Relaxed structures from a DFT study of the reaction Cr* + TiF4(g) → [1 Ti in Cr's place, with 1 F adsorbed]* + CrF3(g) at a top Cr atom (originally bonded to 5 O) on bare Cr2O3(01-12)

They can include metastable forms and reference structures, such as a clean host or a free molecule. Learned potentials proposed many of the starting structures, and made any amorphous part.

A slab (Cr59FO90Ti, net moment 3 μB), relaxed in r2SCAN+rVV10 with the first 40 atoms held:
151
Lattice="11.2224 0 0 0.7753 11.764 0 0 0 30" pbc="T T F"
O 6.699 0.381 6.001
O 8.781 2.297 6
O 2.366 2.734 6.001
O 4.447 4.649 6.001
O 9.254 5.087 6.001
O 11.336 7.002 6
O 4.92 7.439 6.001
O 7.002 9.354 6
O 11.809 9.793 6
O 2.668 11.708 6
Cr 8.528 0.431 6.454
Cr 0.94 1.505 6.454
Cr 4.194 2.784 6.455
Cr 7.828 3.858 6.454
Cr 11.083 5.137 6.454
Cr 3.494 6.21 6.454
Cr 6.749 7.489 6.454
Cr 10.383 8.564 6.454
Cr 2.415 9.842 6.454
Cr 6.048 10.916 6.454
O 10.481 0.625 7.013
O 4.371 0.895 7.015
O 6.147 2.977 7.014
O 11.26 3.249 7.014
O 1.813 5.33 7.013
O 6.926 5.601 7.015
O 8.702 7.683 7.013
O 2.592 7.954 7.014
O 4.368 10.035 7.013
O 9.481 10.307 7.014
Cr 6.224 1.165 7.738
Cr 9.699 2.325 7.737
Cr 1.89 3.519 7.738
Cr 5.364 4.678 7.737
Cr 8.779 5.871 7.738
Cr 1.031 7.031 7.737
Cr 4.445 8.223 7.737
Cr 7.92 9.383 7.737
Cr 11.334 10.577 7.737
Cr 3.585 11.736 7.737
O 8.145 1.103 8.207
O 1.712 1.55 8.207
O 3.811 3.455 8.207
O 8.6 3.902 8.206
O 10.7 5.808 8.207
O 4.265 6.255 8.207
O 6.366 8.161 8.206
O 11.155 8.609 8.206
O 2.032 10.514 8.207
O 6.82 10.96 8.207
O 5.56 1.512 9.574
O 10.353 1.958 9.572
O 1.227 3.869 9.574
O 6.02 4.31 9.572
O 8.113 6.218 9.574
O 1.683 6.667 9.574
O 3.78 8.573 9.574
O 8.574 9.015 9.572
O 10.669 10.925 9.574
O 4.239 11.369 9.574
Cr 8.822 0.728 10.002
Cr 1.029 1.915 10.003
Cr 4.489 3.08 10.003
Cr 7.917 4.265 10.003
Cr 11.381 5.44 10.005
Cr 3.576 6.62 10.005
Cr 7.041 7.785 10.003
Cr 10.472 8.969 10.001
Cr 2.709 10.138 10.004
Cr 6.136 11.323 10.004
O 1.126 0.087 10.692
O 2.902 2.168 10.693
O 8.015 2.438 10.692
O 9.792 4.522 10.691
O 3.682 4.791 10.692
O 5.456 6.873 10.692
O 10.566 7.145 10.692
O 1.121 9.231 10.694
O 6.236 9.496 10.692
O 8.012 11.577 10.691
Cr 3.001 0.34 11.382
Cr 6.429 1.524 11.38
Cr 9.891 2.694 11.377
Cr 2.096 3.881 11.381
Cr 5.556 5.046 11.379
Cr 8.984 6.232 11.379
Cr 1.211 7.41 11.403
Cr 4.648 8.582 11.382
Cr 8.11 9.75 11.378
Cr 11.539 10.939 11.377
O 4.898 0.293 11.812
O 9.691 0.739 11.809
O 0.565 2.651 11.81
O 5.359 3.091 11.808
O 7.454 4.999 11.811
O 1.028 5.45 11.815
O 3.119 7.355 11.812
O 7.911 7.798 11.809
O 10.01 9.701 11.811
O 3.576 10.15 11.814
O 2.317 0.698 13.18
O 7.105 1.146 13.178
O 9.208 3.052 13.175
O 2.776 3.508 13.178
O 4.876 5.406 13.176
O 9.668 5.86 13.175
O 0.564 7.764 13.195
O 5.323 8.213 13.179
O 7.427 10.114 13.175
O 0.991 10.564 13.179
Cr 9.023 1.083 13.644
Cr 1.225 2.291 13.645
Cr 4.697 3.437 13.645
Cr 8.112 4.627 13.639
Cr 11.602 5.835 13.635
Cr 3.769 6.98 13.648
Cr 7.245 8.149 13.643
Cr 10.682 9.31 13.618
Cr 2.91 10.489 13.65
Cr 6.323 11.687 13.65
O 10.884 1.357 14.356
O 4.771 1.625 14.373
O 6.554 3.704 14.363
O 0.441 3.996 14.366
O 2.21 6.073 14.389
O 7.338 6.334 14.365
O 9.109 8.414 14.365
O 2.968 8.66 14.39
O 4.759 10.763 14.378
O 9.887 11.03 14.366
Cr 3.088 0.749 14.932
Cr 6.727 1.819 14.931
Cr 9.987 3.107 14.924
Cr 2.395 4.184 14.932
Cr 5.652 5.448 14.929
Cr 9.265 6.523 14.917
Cr 4.937 8.871 14.939
Cr 8.201 10.158 14.926
Cr 11.824 11.265 14.916
Ti 1.361 7.808 15.307
O 8.559 1.872 15.377
O 2.136 2.313 15.38
O 4.226 4.223 15.377
O 9.03 4.664 15.379
O 11.112 6.607 15.393
O 4.71 7.006 15.368
O 6.773 8.929 15.377
O 11.617 9.357 15.382
O 2.424 11.292 15.377
O 7.248 11.717 15.382
F 2.079 7.645 16.921

A slab (Cr59FO90Ti, net moment 3 μB), relaxed in r2SCAN+rVV10 with the first 40 atoms held:
151
Lattice="11.2224 0 0 0.7753 11.764 0 0 0 30" pbc="T T F"
O 6.699 0.381 6.001
O 8.781 2.297 6
O 2.366 2.734 6.001
O 4.447 4.649 6.001
O 9.254 5.087 6.001
O 11.336 7.002 6
O 4.92 7.439 6.001
O 7.002 9.354 6
O 11.809 9.793 6
O 2.668 11.708 6
Cr 8.528 0.431 6.454
Cr 0.94 1.505 6.454
Cr 4.194 2.784 6.455
Cr 7.828 3.858 6.454
Cr 11.083 5.137 6.454
Cr 3.494 6.21 6.454
Cr 6.749 7.489 6.454
Cr 10.383 8.564 6.454
Cr 2.415 9.842 6.454
Cr 6.048 10.916 6.454
O 10.481 0.625 7.013
O 4.371 0.895 7.015
O 6.147 2.977 7.014
O 11.26 3.249 7.014
O 1.813 5.33 7.013
O 6.926 5.601 7.015
O 8.702 7.683 7.013
O 2.592 7.954 7.014
O 4.368 10.035 7.013
O 9.481 10.307 7.014
Cr 6.224 1.165 7.738
Cr 9.699 2.325 7.737
Cr 1.89 3.519 7.738
Cr 5.364 4.678 7.737
Cr 8.779 5.871 7.738
Cr 1.031 7.031 7.737
Cr 4.445 8.223 7.737
Cr 7.92 9.383 7.737
Cr 11.334 10.577 7.737
Cr 3.585 11.736 7.737
O 8.145 1.103 8.205
O 1.713 1.55 8.205
O 3.811 3.456 8.207
O 8.601 3.903 8.207
O 10.701 5.809 8.207
O 4.265 6.255 8.208
O 6.366 8.16 8.208
O 11.154 8.608 8.208
O 2.032 10.514 8.205
O 6.821 10.959 8.206
O 5.559 1.514 9.571
O 10.355 1.959 9.571
O 1.226 3.869 9.572
O 6.022 4.311 9.571
O 8.118 6.222 9.576
O 1.687 6.665 9.579
O 3.781 8.571 9.576
O 8.573 9.021 9.575
O 10.673 10.926 9.572
O 4.24 11.368 9.573
Cr 8.826 0.726 10.002
Cr 1.028 1.912 10.001
Cr 4.491 3.08 10.002
Cr 7.919 4.265 10.004
Cr 11.376 5.432 10.002
Cr 3.587 6.62 10.007
Cr 7.044 7.788 10.006
Cr 10.472 8.98 10.002
Cr 2.711 10.14 10.003
Cr 6.136 11.325 10.002
O 1.13 0.087 10.692
O 2.904 2.167 10.69
O 8.017 2.439 10.693
O 9.794 4.524 10.692
O 3.685 4.792 10.693
O 5.458 6.875 10.695
O 10.572 7.148 10.692
O 1.123 9.224 10.689
O 6.233 9.497 10.695
O 8.011 11.579 10.69
Cr 3 0.336 11.384
Cr 6.43 1.524 11.379
Cr 9.892 2.692 11.38
Cr 2.1 3.873 11.376
Cr 5.562 5.045 11.378
Cr 8.985 6.234 11.381
Cr 1.221 7.404 11.368
Cr 4.647 8.587 11.386
Cr 8.104 9.756 11.383
Cr 11.553 10.942 11.397
O 4.897 0.294 11.806
O 9.692 0.743 11.804
O 0.568 2.648 11.806
O 5.361 3.093 11.806
O 7.459 5.001 11.812
O 1.026 5.446 11.813
O 3.117 7.353 11.821
O 7.915 7.801 11.814
O 10.003 9.723 11.814
O 3.567 10.146 11.811
O 2.316 0.693 13.18
O 7.098 1.148 13.173
O 9.216 3.063 13.176
O 2.78 3.497 13.168
O 4.887 5.408 13.177
O 9.678 5.858 13.181
O 0.54 7.786 13.188
O 5.326 8.207 13.182
O 7.424 10.114 13.184
O 0.969 10.587 13.195
Cr 9.024 1.087 13.643
Cr 1.218 2.269 13.641
Cr 4.698 3.434 13.641
Cr 8.117 4.626 13.645
Cr 11.59 5.757 13.63
Cr 10.649 9.417 13.623
Cr 6.316 11.691 13.647
Cr 3.793 6.966 13.654
Cr 7.255 8.155 13.653
Cr 2.872 10.511 13.658
O 10.87 1.374 14.347
O 4.762 1.628 14.365
O 6.553 3.712 14.361
O 0.443 3.979 14.368
O 2.218 6.061 14.384
O 7.345 6.338 14.372
O 9.114 8.425 14.372
O 2.966 8.647 14.423
O 4.756 10.758 14.366
O 9.853 11.046 14.373
Cr 3.085 0.738 14.944
Cr 6.713 1.825 14.926
Cr 9.979 3.081 14.944
Cr 2.401 4.161 14.921
Cr 5.658 5.444 14.934
Cr 9.266 6.523 14.93
Ti 1.249 7.861 14.939
Cr 4.95 8.884 14.934
Cr 8.194 10.177 14.945
Cr 11.776 11.338 15.135
O 8.533 1.885 15.356
O 2.137 2.309 15.372
O 4.23 4.22 15.377
O 9.028 4.668 15.383
O 11.138 6.578 15.386
O 4.707 7.008 15.382
O 6.77 8.928 15.386
O 11.618 9.346 15.406
O 2.448 11.277 15.373
O 7.226 11.726 15.379
F 10.531 0.075 16.791
